Simulation summary

r2SCAN+rVV10 gives a shorted capacitor of tetragonal (P42/nmc) ZrO2 (100) between Pt(110) electrodes (8 cation planes thick, clamped to the polar phase's lattice, pseudocubic indices, fourfold axis in the plane along the polar phase's long axis, fcc Pt strained to fit the film, abrupt single-domain model) (remark: not checked against measurements; the electrode is strained by up to 5.3%; an electrode reconstructed) a zero-field surface-normal polarization of the local structure at mid-thickness (cubic fluorite taken as P = 0) of 0.6 μC/cm2, a displacement field D in the middle of the film of 0.4 μC/cm2 and a mid-film ε⊥ (vs. bulk clamped to the film's in-plane lattice) of 0.1 %.
HSE gives an added B atom (bonded to 2 O at 1.36 Å and 1 Si at 2.07 Å; 1.0 Å into the amorphous SiO2 from the interface) at a Si dangling bond (backed by two O and one Si) with B in place of the Si (charge 0; 1.0 Å into the amorphous SiO2 from the interface) in a stack of SiO2/Si(110) interface (remark: one small model of the interface) a q_IAO(B) in the ground state of 0.42 e.
r2SCAN+rVV10 predicts that Sn/Rh(111) (single adatom) (remark: this method missed its lab check on metal adatoms; the slab's magnetism may be an artefact) has an adatom adsorption energy E_ads (gas-phase atom as zero, negative if bound) of -4.923 eV.
r²SCAN gives the O_{N}–V_{Ga} complex in gallium mononitride (GaN) (net spin 1 μB at charge +1 and 2 μB at charge 0) (remark: the spin is unsure; may be a broken-symmetry spin state; such values missed their lab check) a Franck–Condon shift dFC in charge state +1, from the geometry of charge state 0 of 0.34 eV, a HR factor, q = +1, starting at the q = 0 geometry of 7.9, an effective mode energy in charge state +1, one-dimensional +1/0 configuration coordinate of 31 meV, a Franck–Condon shift dFC in charge state 0, from the geometry of charge state +1 of 0.35 eV, a HR factor, q = 0, starting at the q = +1 geometry of 8.2 and an effective mode energy in charge state 0, one-dimensional +1/0 configuration coordinate of 31 meV.
RPBE//rev-vdW-DF2 predicts that NH2 adsorbed on Ru(0001) precovered with 5.9 C2H5 per nm² (1.02 nm² cell) (remark: the same calculation in rev-vdW-DF2 missed its lab check on clean surfaces) has a formation energy referenced to gas-phase NH3 and H2 of 0.72 eV and an adsorption energy penalty vs. the clean surface (positive = weaker binding) of 0.90 eV.
r2SCAN molecular dynamics predicts that the recoil ejection of F from the surface of (100) germanium substrate, originally bare with buckled dimers in a p(2×2) pattern, that has taken up 12.5 × 10¹⁴ F atoms cm⁻² (kick along the outward normal to the F atom, which has 1 F-Ge bond to the surface and is outermost, 1.28 nm² cell at 0 K) (remark: not checked against measurements) has an outward kinetic energy of escaped fluorine (estimated, 5.395 eV recoil) of 0.14 eV and an outward kinetic energy of escaped fluorine (estimated, 7.175 eV recoil) of 2.06 eV.
HSE06 on r2SCAN geometries gives an O atom (bonded to 1 In and 3 Zn; 3.08 Å from the defect) at interstitial H (charge +1; as a hydroxyl; nearest metals Zn at 2.3 Å, In at 2.5 Å, In at 2.5 Å, In at 2.7 Å and In at 2.8 Å) in amorphous indium-zinc oxide (1:3 In:Zn) (remark: such values missed their lab check; a learned potential made the glass; the sign means little, as η is near 1) a ¹⁷O quadrupolar coupling constant C_Q of -1.75 MHz.
r²SCAN gives zinc blende Zn0.67Mg0.33O with uncompensated vacancies on 4.17% of the O sites (stress-free, one quasi-random Zn32Mg16O46 cell) (remark: not checked against measurements) an a of 4.526 Å.
DD-PBE0 on HSE06 geometries gives B on Mg's site next to B on Mg's site in MgO (Fm-3m) (charge +1, spin 1/2, about C2 symmetry, nucleus: Mg with 6 O at 2.00 to 2.15 Å and 1 B at 2.43 Å, 2.43 Å from the atom with the most spin, mean of 2 alike) (remark: this charge is never the stable one; the isotropic part lacks core polarization) an A_iso(²⁵Mg) of -0.91 MHz and a b(²⁵Mg) = (A∥ − a)/2 of -0.15 MHz.
HSE predicts that a Rh_{Al} center in alpha-aluminum(III) oxide (charge +2, spin 1, about C1 symmetry, nucleus: O with 3 Al at 1.89 to 2.06 Å and 1 Rh at 1.90 Å, 1.9 Å from the atom with the most spin) has an oxygen-17 hyperfine interaction tensor eigenvalue closest to zero of 6.41 MHz, a principal component of A(¹⁷O) with the second-largest magnitude of 7.36 MHz, a ¹⁷O principal hyperfine coupling constant (largest in magnitude) of -39.0 MHz and a core-polarisation term of the isotropic ¹⁷O HFCC of 11.9 MHz.
DLPNO-CCSD(T)/CBS//B3LYP-D4 plus ωB97M-V/SMD solvation predicts that the aqueous cleavage of the Si-Si bond of SiF3-SiH2OH (a cluster model of silicon) by F⁻ (3 further explicit waters, etchant at 1 mol/L, associative path) (remark: this method missed its lab check; the change with temperature is unreliable) has a base-10 logarithm of the per-bond Eyring rate in s⁻¹ at 80 °C and an etchant concentration of 1 mol L⁻¹ of -0.8.
B2GP-PLYP-D3(BJ)//ωB97X-D3(BJ) predicts that gaseous WO2(NEt2)2 (name: bis(diethylamido)dioxotungsten) (remark: not checked against measurements) has an IP_ad of 7.84 eV, an adiabatic electron affinity (AEA) of 0.29 eV and an anion vertical electron detachment energy (VEDE) of 1.23 eV.
HISS gives C on Si's site with added H near the interface of nitrided SiO2 on the polar faces of 4H-SiC (5.8 Å into the 4H-SiC from interface 1, the Si face, (0001), of 4H-SiC against nitrided SiO2) (remark: one site in one model; the same calculation in HSE06 missed its lab check) a thermodynamic charge-state transition energy (+1/0) measured from the valence band top of 4H-SiC of 1.67 eV and a thermodynamic charge-state transition energy (0/-1) measured from the valence band top of 4H-SiC of 3.15 eV.
r²SCAN predicts that the Mg_{Si}–P_{Si} complex in 4H-carborundum (in its lowest form at each charge) (remark: not checked against measurements) has a lowest principal elastic dipole moment at charge -1 and EF = Ev (positive sign: defect expands the lattice) of 5.3 eV, an intermediate principal component of the defect elastic dipole in charge state -1, Fermi energy at the valence-band maximum, positive for a defect that expands the host of 7.6 eV and a largest principal value of the elastic dipole tensor in charge state -1 with the Fermi level at the VBM (positive for lattice expansion) of 7.9 eV.
DD-PBE0 on HSE06 geometries predicts that Zn on Si's site in zinc-blende SiGe (F-43m) (an ordered alloy, charge -1, spin 1/2, about Cs symmetry, nucleus: Ge with 4 Si at 2.40 to 2.41 Å, 3.89 Å from the atom with the most spin, mean of 2 alike) (remark: probably depends on the cell's size; the isotropic part lacks core polarization) has an isotropic ⁷³Ge hyperfine constant of -3.36 MHz and a ⁷³Ge anisotropic hf coupling A_aniso (A∥ = A_iso + 2A_aniso) of -1.82 MHz.
LAK ΔSCF on r2SCAN geometries gives a Si atom (bonded to 3 O at 1.63 to 1.68 Å and 1 N at 1.65 Å; bonded to the added N; 4.6 Å into the amorphous SiO2 from the electrode's outer plane) at N on O's site (4.4 Å into the amorphous SiO2 from the electrode's outer plane) in a stack of Ru(0001)/a-SiO2/Ru(0001) MIM structure with 1.1 added oxygen atoms per nm² (remark: atoms' shifts narrowly missed their lab check; one small model of the interface; the shift's zero is unsure by a few tenths of an eV; the frozen core made Si's shifts 12% too large in test molecules) a Si 2p binding energy shift with respect to the average in defect-free amorphous SiO2 at 3–5.5 Å from the metal of -2.74 eV.